r²SCAN+rVV10 gives trigonal ZrTe2 (0001) on an orthorhombic SrCO3 (001) substrate a shortest distance across of 3.21 Å and an interface dipole of 0.44 eV.
r²SCAN+rVV10 with HSE06 band edges gives monolayer HfS2 stacked on monolayer In2Se3-up (remark: this method failed a lab check: barrier for holes) a hole barrier from the lower sheet into the upper of -0.037 eV.
r²SCAN+rVV10 with HSE06 band edges predicts that Fe(110) on BeO(10−10) (wurtzite structure) has an electron barrier of 4.99 eV.
r²SCAN predicts that ZnZr/a-HfO2 (remark: a learned potential made the glass) has a work function of the parted electrode of 3.396 eV and a unrelaxed work of separation of 2.840 J/m².
HSE06 + SOC gives ZnTe0.5625Se0.4375/Cd0.5625Hg0.4375Se, (001) orientation, at the in-plane lattice constant of GaSb an electron barrier from the first layer into the second of -1.376 eV, a hole barrier from the first layer into the second of 0.323 eV, a calculated first layer's gap of 1.661 eV and a calculated second layer's gap of 0.608 eV.
r²SCAN+rVV10 gives hexagonal Ho (0001) on a hexagonal CaTa4O11 (11-20) substrate a shortest distance across of 2.16 Å and an interface dipole of -1.04 eV.
r²SCAN+rVV10 gives P63/mmc AgAlO2(10-10) on Fm-3m MgO(100) a work of separation of 0.71 J/m², a shortest distance across of 2.22 Å and an interface dipole of 0.01 eV.
r²SCAN gives crystalline HfZrN2/a-ZrO2, with 4.5 interfacial O atoms per nm² (remark: a learned potential made the glass) a work function of the parted electrode of 5.498 eV.
r²SCAN+rVV10 predicts that monoclinic Pt3Si (11-1) on a hexagonal MoN (11-20) substrate has a work of separation of 3.74 J/m², a shortest distance across of 1.79 Å and a contact potential of 1.30 eV.
r²SCAN+rVV10 predicts that cubic LaB6 (111) on a rhombohedral CaPdF6 (01-12) substrate has a shortest distance across of 1.43 Å and an interface dipole of -2.95 eV.
r²SCAN+rVV10 gives hexagonal Hf (10-11) on a cubic GaAs (110) substrate a shortest distance across of 2.64 Å and an interface dipole of -0.23 eV.
r²SCAN+rVV10 predicts that hexagonal CdS (0001)B on a cubic InAs (111)A substrate has a work of separation of 1.70 J/m², a shortest distance across of 2.54 Å and an interface dipole of 0.44 eV.
r²SCAN predicts that crystalline AuIr/a-Al2O3 (remark: a learned potential made the glass; this method failed its lab check) has an effective work function of 5.378 eV.
r²SCAN predicts that Ni3Co on amorphous ZrO2 (remark: a learned potential made the glass; this method failed a lab check: effective work function on HfO₂) has an effective work function of 4.380 eV.
r²SCAN+rVV10 gives tetragonal Ti5Te4 (110) on a rhombohedral Ba2NF (10-14) substrate (remark: this method failed a lab check: work of separation) a work of separation of 1.05 J/m².
r²SCAN+rVV10 gives Sb (0001)/FeSi-type RhSi (110) a work of separation of 0.95 J/m², a work of adhesion (at most twice the metal's surface energy) of 0.60 J/m², a contact angle of 0 degrees and a spacing of 1.89 Å.